Formula, Symmetry, System, Functional, Theoretical band gap [eV]
ZnTl2CdF6, P4/mmm, at 3 GPa, MS0, 3.96
KCuC2N2, R-3m, -, TASK, 4.13